DFT results

Within r2SCAN, a Zn atom (bonded to 4 O at 1.90 to 2.08 Å) in amorphous InGaZnO₄ generated with a cooling rate of 270 K/ps (defect-free, quenched sample 6) (remark: such values missed their lab check; a learned potential made the glass; the sign means little, as η is near 1) is found to have a ⁶⁷Zn quadrupole coupling constant (C_Q) of 28.4 MHz and an electric field gradient asymmetry parameter of 0.94.